We ran r2SCAN+rVV10 on a 5-atom Ni cluster on bare W-terminated WC(0001) (most stable structure located, not reacted with the substrate) (remark: this method missed its lab check) and found that its −E_form per atom of the adsorbed cluster, relative to isolated adatoms (positive = stable) is 0.23 eV, its reaction energy for cluster(N) → cluster(N−1) + isolated adatom, all adsorbed is 0.41 eV, its formation energy per atom relative to the bulk metal is 0.07 eV, its average energy per atom needed to remove all atoms of the cluster from the surface to vacuum as free atoms is 4.78 eV and its binding energy relative to separate adsorbed clusters of 3 and 2 atoms (positive if bound) is 0.52 eV.

We ran ωB97M-V/SMD//B3LYP-D4 on the aqueous Si(GeH3)2F-GeH3 + F⁻ reaction (Si–Ge cleavage, SiGe cluster model) (3 added explicit waters, c(etchant) = 1 mol/L, along the associative path) (remark: this method missed its lab check; the change with temperature is unreliable; ωB97M-V's barriers for Ge and SiGe are far above those from measured etch rates) and found that its overall free-energy barrier ΔG‡ (80 °C, largest climb from the reactants or any earlier minimum) is 62.8 kJ mol⁻¹ and its per-bond log10 TST rate (rate in s⁻¹) for 1 M etchant at T = 80 °C is 3.6.